First-principles data

GaAs, nearest-neighbor Va_Ga–As_Ga pair, charge 0, spin 1/2, about C1 symmetry, nucleus: As with 4 Ga at 2.46 to 2.48 Å, 4.06 Å from the atom with the most spin / PBEsol on HSE06 geometries (remark: probably depends on the cell's size) / eQV_zz/h at the ⁷⁵As nucleus: 16.4 MHz / Voronoi spin population of the atom: 0.037 electrons